Computed values

AlRh2Nb (Fm-3m, cubic) by vdW-DF3-opt1 -> formation energy -0.6 eV per atom
ZnCd3Mg2S6 (P-4m2, tetragonal) by GGA-PBEsol -> formation energy -0.9 eV per atom
PbTaO3 (Pm-3m) by HSE -> formation energy -2.0 eV per atom
PbSnK4Se2Te2 (Pm, monoclinic) by PET-OMat-S+D3(BJ) (machine-learned potential) -> formation energy -0.8 eV per atom
CuAg2Pt (Cmmm, orthorhombic) by GGA-PBEsol -> formation energy 0.0 eV per atom
InBa2O3Cl (P4/nmm, tetragonal) by BEEF-vdW -> formation energy -2.4 eV per atom
Pd2PtMg (P4/mmm, tetragonal) by PET-OMAD-S (machine-learned potential) -> formation energy -0.5 eV per atom
CuAlSn2O6 (R3) by HSE -> formation energy -1.7 eV per atom